Mn6FeRu (space group Cmmm)
functional: r2SCAN meta-GGA
resistivity times mean free path along worst axis: 36.4 ×10⁻¹⁶ Ω m²
spin polarisation of current: -2 %

Tc2Cl8F (space group C2/m, no. 12)
functional: r2SCAN+rVV10
field gradient Vzz (Tc): -10.5 ×10²¹ V/m²
field gradient's asymmetry (Tc): 0.43
quadrupole coupling size (Tc): 32.9 MHz
highest NQR line (Tc): 5.40 MHz
field gradient Vzz (F): 17.3 ×10²¹ V/m²
field gradient's asymmetry (F): 0.22

YbNi2Zn3 (space group P6/mmm, no. 191)
functional: r2SCAN meta-GGA
energy of formation: -0.35 eV/atom

Rh3IrPt4 (space group C2/m, no. 12)
functional: r2SCAN meta-GGA
mean Bader basin volume (Rh): 13.6 Å³
mean Bader basin volume (Ir): 15.0 Å³
mean Bader basin volume (Pt): 15.2 Å³

BaSnSi3O9 (space group P-6c2, no. 188)
functional: r2SCAN meta-GGA
distance to the next valence band: 0.12 eV

TiFe4In (space group F-43m, no. 216)
functional: r2SCAN meta-GGA
log moment slope with log volume: 1.17
hydrostatic bulk modulus: 124 GPa

CeZnF6 (space group R-3, no. 148)
functional: r2SCAN shifted to the HSE06 gap
onset of direct absorption at 1 per μm: 4.79 eV
calculated onset above band gap: 0.25 eV
onset of direct absorption at 10 per μm: 4.92 eV
direct absorption at 589 nm: 0.00 per μm
efficiency of an ideal solar cell 0.5 μm thick by direct absorption: 0.0 %

Zn3Mn2Ta6O20 (space group P1)
functional: r2SCAN+U
net moment: 0.00 μB/atom

Sr2Zn4AlSi3 (space group P-4m2)
functional: r2SCAN meta-GGA
nearest neighbours (Zn–Si): 2.46 Å
nearest neighbours (Zn–Al): 2.59 Å
nearest neighbours (Sr–Si): 3.22 Å

Y2NiAs2 (space group P63/mmc, no. 194)
functional: r2SCAN meta-GGA
electrons per atom (filled shells, Y 4d): 2.0
electrons per atom (filled shells, Ni 3d): 9.0
band centre from the Fermi level (filled shells, Ni 3d): -1.66 eV
electrons per atom (filled shells, As 4s): 1.5
band centre from the Fermi level (filled shells, As 4s): -11.22 eV
electrons per atom (filled shells, As 4p): 4.0

Y2Sc5Ni2 (space group Cmce)
functional: r2SCAN meta-GGA
field gradient Vzz (Y): -6.32 ×10²¹ V/m²
field gradient's asymmetry (Y): 0.10
field gradient Vzz (Ni): 4.71 ×10²¹ V/m²
field gradient's asymmetry (Ni): 0.48
quadrupole coupling size (Ni): 18.4 MHz
highest NQR line (Ni): 9.58 MHz

NaSbH2Cl8 (space group C2/m, no. 12)
functional: r2SCAN+rVV10
quadrupole coupling size (Sb): 52.6 MHz
highest NQR line (Sb): 15.8 MHz
field gradient Vzz (H): 2.27 ×10²¹ V/m²
field gradient's asymmetry (H): 0.03
quadrupole coupling size (H): 0.157 MHz
highest NQR line (H): 0.119 MHz

Rh8Zn (space group I4/mmm, no. 139)
functional: r2SCAN meta-GGA
mean Bader basin volume (Rh): 14.2 Å³
mean Bader basin volume (Zn): 10.5 Å³

CuSi2P3 (space group Imm2, no. 44)
functional: r2SCAN meta-GGA
bulk over shear modulus: 1.66
longitudinal sound speed: 7.60 km/s
transverse sound speed: 4.39 km/s
mean sound speed: 4.88 km/s
Debye temperature: 555 K
minimum lattice thermal conductivity: 1.3 W/(m K)

Ga2Se2S (space group Cc)
functional: r2SCAN meta-GGA
mean electron mass: 0.24 m_e

Mg6IrCu5 (space group Cmmm, no. 65)
functional: r2SCAN meta-GGA
volume: 15.1 Å³/atom